Calculated properties

At the r2SCAN+rVV10 level, I4/mmm ZrH2(101) on P-3m1 Ba5Ta4O15(0001) shows a smallest cross-interface atomic separation of 2.87 angstrom and an interface dipole barrier of 1.51 eV.

At the r2SCAN+rVV10 level, SrHBr (001) with a Ru (10-10) overlayer shows a smallest cross-interface atomic separation of 2.53 angstrom and an interface dipole barrier of 0.757 eV.

At the r2SCAN+rVV10 level, GaS (0001) with a cubic C (110) overlayer shows a smallest cross-interface atomic separation of 3.34 angstrom.

At the r2SCAN+rVV10 level, Si (100) with a PrAlO3 (01-12) overlayer, coincidence cell 3 shows a smallest cross-interface atomic separation of 1.65 angstrom.

According to r2SCAN+rVV10, CaCO3 (0001) with a Ni (111) overlayer has a smallest cross-interface atomic separation of 2.05 angstrom and an interface dipole barrier of 0.686 eV.

According to r2SCAN+rVV10, P-62m Pd2Si(0001) on P21/c XeF4(100) has a smallest cross-interface atomic separation of 1.63 angstrom.

According to r2SCAN+rVV10, LaCuO2 (11-20) with an Ag (100) overlayer, coincidence cell 3 has a smallest cross-interface atomic separation of 2.53 angstrom and an interface dipole barrier of 1.67 eV.

According to r2SCAN+rVV10, Ba2SnO4 (001) with a WB2 (10-12) overlayer has a smallest cross-interface atomic separation of 1.44 angstrom and an interface dipole barrier of 3.16 eV.

According to r2SCAN+rVV10, Fm-3m NbN(100) on P43212 Y2Ge2O7(001) has a smallest cross-interface atomic separation of 1.91 angstrom.

At the r2SCAN+rVV10 level, Bi2O3 (010) with a TaN (10-10) [P-6m2] overlayer shows a smallest cross-interface atomic separation of 1.85 angstrom and an interface dipole barrier of 2.93 eV.

At the r2SCAN+rVV10 level, CdAs2O6 (10-10) with a Pt (111) overlayer, coincidence cell 2 shows a smallest cross-interface atomic separation of 2.01 angstrom and an interface dipole barrier of -1.61 eV.

At the r2SCAN+rVV10 level, ThSiO4 (100) with a Pd (111) overlayer shows a smallest cross-interface atomic separation of 2.06 angstrom and an interface dipole barrier of 0.443 eV.

At the r2SCAN+rVV10 level, Si (111) with a MgAl2C2 (0001) overlayer shows a smallest cross-interface atomic separation of 1.91 angstrom.

According to r2SCAN+rVV10, tetragonal GeO2 (100) with a Co2Al9 (001) overlayer has a smallest cross-interface atomic separation of 1.74 angstrom and an interface dipole barrier of -1.65 eV.

At the r2SCAN+rVV10 level, Fm-3m CsF(100) on P41212 SiO2(100) shows a smallest cross-interface atomic separation of 1.62 angstrom.

At the r2SCAN+rVV10 level, Zn2V2O7 (021) with a PtSe2 (0001) overlayer shows a smallest cross-interface atomic separation of 2.73 angstrom and an interface dipole barrier of -0.856 eV.